Computed values

| Crystal | Space group | Case | Method | Calculated largest gap near E<sub>F</sub> [eV] | Calculated energy gap between occupied and unoccupied states [eV] |
|---|---|---|---|---|---|
| In3Ga3Al2N8 | Cm | Ge substituting for Al (site 1 of 2), 1 in 4 | GGA-PBE | 0.558 | 0.000 |